tetragonal Ag4BC (P4/mmm) by mBEEF (remark: doubtful: the cell and its end members may not have kept one structure) → mixing energy relative to Ag2B and Ag2C in the Fm-3m structure -4.232 meV/atom